DFT results

According to r2SCAN on HSE06 geometries, Hf on Al's site next to La on Al's site in α-Al2O3 (R-3c) (charge +2, spin 1/2, about C1 symmetry, nucleus: Al with 6 O at 1.78 to 2.03 Å, 1.97 Å from the atom with the most spin) (remark: the isotropic part lacks core polarization) has a ²⁷Al isotropic hyperfine coupling constant of -11.9 MHz and a b(²⁷Al) = (A_∥ − A_iso)/2 of 0.62 MHz.
At the DFT-HSE06 level, a Li atom occupying an Al lattice site next to a Ge atom occupying an Al lattice site in AlN (charge +1, spin 1, about C1 symmetry, nucleus: Al with 4 N at 1.87 to 1.90 Å, 4.62 Å from the atom with the most spin) (remark: the ground state is unsure; the isotropic part lacks core polarization) shows a ²⁷Al isotropic hyperfine coupling constant of -13.0 MHz and a b(²⁷Al) = (A_∥ − A_iso)/2 of 0.51 MHz.